DFT results

DFT-r2SCAN run on Ce3O3S2 (Pnma) finished: Ce 5d orbital occupancy per atom = 1.4, centre of gravity of the occupied Ce 5d states with respect to the Fermi energy = -4.29 eV, Ce 4f orbital occupancy per atom = 1.1, centre of gravity of the occupied Ce 4f states with respect to the Fermi energy = -1.09 eV, O 2p orbital occupancy per atom = 4.7, centre of gravity of the occupied O 2p states with respect to the Fermi energy = -4.23 eV